Simulation summary

Crystal & Space group & System & Functional & Remark & Result \\
\hline
Ta2ZrCN2 & Pm & - & HSE06 hybrid DFT & - & volume 12.2 Å³ per atom \\
rubidium gold oxide RbAuO2 & No. 12 & lattice fixed to that of KAuO2 & HSE06 hybrid DFT & - & theoretical band gap 3.05 eV \\
ordered MgSe0.75Te0.25 & No. 8 & - & HSE06 hybrid DFT & - & density 3.411 g/cm³; mean distance to the nearest neighbour 2.604 Å; lattice constant a 15.80 Å; lattice constant b 4.317 Å; lattice constant c 7.466 Å; β of the conventional cell 118.1 ° \\
Mo2IrRh & P4/mmm & - & BLYP & - & density of states within about 0.4 eV of the Fermi level 0.656 states/eV per atom \\
Ca-La-Ag-Cu compound CaLaAgCu & No. 216 & - & DFT-LDA & - & density of states within about 0.2 eV of the Fermi level 0.694 states/eV per atom; mean Fermi velocity 4.377 10⁵ m/s \\
CoCuIn3 & P3m1 & +2% biaxial strain in the (11-20) plane & DFT (PBEsol) & - & electron-phonon coupling constant λ 0.168; electrons' mean free path at 300 K 14.78 nm \\
Ta-Cu compound TaCu5 & No. 189 & - & PET-MAD-S 1.6 (machine-learned potential) & - & bulk modulus 156 GPa \\
francium cesium chloride FrCs3Cl4 & No. 65 & - & N12 & - & elastic Debye temperature 123.8 K \\
MgZn2SSe2 & No. 119 & - & HSE06 hybrid DFT & - & energy of formation -1.05 eV per atom \\
Li2TlAsI6 & No. 148 & - & MACE-MPA-0 (machine-learned potential) & - & shear modulus (Hill average) 5.88 GPa; Young's modulus (Hill average) 14.86 GPa; elastic constant C11 25.14 GPa; elastic constant C12 7.80 GPa; elastic constant C13 5.31 GPa; elastic constant C33 13.10 GPa \\
palladium silicide Pd2Si3 & No. 194 & - & DFT (PBEsol) & - & volume 15.6 Å³ per atom \\
magnesium copper gallium sulfide Mg2CuGaS4 & No. 121 & - & MS2 & - & theoretical band gap 1.85 eV \\
InGeSbSe4 & No. 160 & - & rVV10 & - & energy of formation -0.33 eV per atom \\
GaAl2BN4 & No. 160 & - & DFT (PBEsol) & - & hole mass (harmonic mean over directions) 0.631 m_e; shear modulus (Hill average) 92.78 GPa; Young's modulus (Hill average) 243.7 GPa; elastic constant C11 322.1 GPa; elastic constant C12 198.8 GPa \\
Sc-Zn-Al compound Sc3ZnAl2 & No. 123 & - & DFT-LDA & - & elastic constant C33 102.3 GPa; elastic constant C44 94.17 GPa; Poisson's ratio (Hill average) 0.269; longitudinal speed of sound in a polycrystal 6.199 km/s; transverse speed of sound in a polycrystal 3.483 km/s; elastic Debye temperature 441.6 K \\
RbBaSbCl6 & P312 & - & PET-OMAD-S+D3(BJ) (machine-learned potential) & doubtful: it relaxed to a cell whose proportions differ from the given one's by over 8%; without LO-TO splitting & top optical phonon 242 cm⁻¹ \\
MgZrRu4 & F-43m & - & DFT (PBEsol) & - & Poisson's ratio (Hill average) 0.393; longitudinal speed of sound in a polycrystal 5.544 km/s; transverse speed of sound in a polycrystal 2.329 km/s; elastic Debye temperature 312.9 K \\
Nb-Pt compound NbPt & No. 129 & lattice fixed to that of WPt & HSEsol & - & density of states within about 0.2 eV of the Fermi level 0.437 states/eV per atom; mean Fermi velocity 6.596 10⁵ m/s \\
CoNi3Te4O4 & No. 107 & - & DFT (PBEsol) & doubtful: the cell and its end members may not have kept one structure & energy of mixing from NiTeO and CoTeO in the P4/nmm structure -26.86 meV/atom \\
Ni-Pd-In-Sn compound Ni3Pd3In2Sn4 & No. 44 & - & DFT (PBEsol) & - & bulk modulus 122 GPa \\
Lu4N2O3 & No. 12 & lattice fixed to that of La4N2O3 & HSE06 hybrid DFT & - & theoretical band gap 2.48 eV \\
vanadium molybdenum fluoride VMoF6 & No. 148 & +1.5% strain applied along the [11-20] axis & HSE06 hybrid DFT & - & lattice constant a 5.346 Å; lattice constant c 13.71 Å; density 3.808 g/cm³; mean distance to the nearest neighbour 1.954 Å; shortest distance from F to its first shell of neighbours 1.940 Å; longest distance from F to its first shell of neighbours 2.048 Å \\
Pb4O2F2IBr & No. 35 & - & DFT-LDA & - & theoretical band gap 2.08 eV \\
sodium cadmium iridium hydride NaCdIrH6 & No. 216 & - & vdW-DF2 & without LO-TO splitting & top optical phonon 2031 cm⁻¹ \\